DFT results

HfO2 in Pca21, C on O's site next to Si on Hf's site, charge +1, spin 1/2, on the O site with 4 Hf at a mean 2.18 Å, about C1 symmetry, nucleus: Hf with 6 O at 1.99 to 2.28 Å and 1 C at 2.35 Å, 2.35 Å from the atom with the most spin | hybrid DFT (HSE06) (remark: the electron may be partly the host's own; the isotropic part lacks core polarization) | isotropic hyperfine coupling constant of ¹⁷⁷Hf: -9.78 MHz | ¹⁷⁷Hf anisotropic hyperfine parameter b (A∥ = a + 2b): -0.76 MHz